Calculated properties

Task: estimate the r²SCAN molecular dynamics result for a recoiling N atom in Si3N4 (β phase of Si3N4, site on a 3-fold axis coordinated by 3 Si, 182 atoms, T = 0 K, one 14.3 eV knock-on event directed about 3° from [-1010] and at 50° to a bond vector from the site, aimed 1.3 Å wide of the Si atom 1.1 Å ahead).
Answer: E_pot(t = 28.04 fs) − E_pot(perfect crystal) 10.89 eV, E_pot(t = 41.48 fs) − E_pot(perfect crystal) 12.34 eV, E_pot(t = 59.02 fs) − E_pot(perfect crystal) 12.00 eV, E_pot(t = 87.09 fs) − E_pot(perfect crystal) 10.79 eV, E_pot(t = 132.04 fs) − E_pot(perfect crystal) 9.39 eV and E_pot(t = 195.2 fs) − E_pot(perfect crystal) 9.37 eV

Task: estimate the r2SCAN result for a recoiling C atom in SiC (space group P63mc) (polytype 4H, site: one of the inequivalent positions, coordination: 4 Si, cell: 192 atoms at 0 K, recoil direction: [0.59 -1 0.41 -0.04], angle to bonded-neighbor direction: 34°, impact parameter: 0.4 Å to C lying 3.0 Å ahead, recoil energy: 29.7 eV, one run) (remark: not checked against measurements).
Answer: maximum potential energy along the trajectory relative to the perfect crystal 25.54 eV

Task: estimate the PBEsol on r²SCAN geometries result for a recoiling Si atom in Si (space group Fd-3m) (bonded to 4 Si, 144-atom cell at 0 K, kicked along [1 0.47 0.85], 16° from pointing at a bonded neighbour, on a line that passes 0.7 Å from the Si atom 2.3 Å ahead, one trajectory after a recoil of 14.3 eV) (remark: not checked against measurements).
Answer: maximum potential energy along the trajectory relative to the perfect crystal 10.37 eV

Q: What does r2SCAN give for a recoiling N atom in AlN (space group P63mc) (hexagonal wurtzite lattice, struck atom bound to 4 aluminum atoms, cell of 192 atoms at 0 K, a single 51.4 eV recoil in the [0.11 0.08 -0.19 -1] direction, 10° from heading straight for a bonded atom, initial line of flight missing the aluminum atom 1.9 Å ahead by 0.3 Å) (remark: not checked against measurements)?
A: The maximum potential energy along the trajectory relative to the perfect crystal is 37.26 eV.

Q: What does HSE06 on r²SCAN geometries give for a recoiling Si atom in SiO2 (α-quartz type, PKA coordinated by 4 O, 180-atom supercell, 0 K, recoil direction [-0.76 1 -0.24 0.7], 9° from the direction to a bonded neighbor, impact parameter 0.2 Å with the O atom 1.6 Å ahead, PKA energy 29.7 eV, single trajectory) (remark: not checked against measurements)?
A: The maximum potential energy along the trajectory relative to the perfect crystal is 22.94 eV.

Task: estimate the r²SCAN molecular dynamics result for a recoiling Ge atom in Ge (space group Fd-3m) (primary knock-on atom with 4 bonds to Ge, given 13.1 eV of kinetic energy along [-1 -0.48 0.9], 16° from head-on with a bonded neighbor, aimed 0.7 Å wide of the Ge atom 2.4 Å ahead, one 144-atom simulation at 0 K).
Answer: E_pot(t = 668.45 fs) − E_pot(perfect crystal) 8.45 eV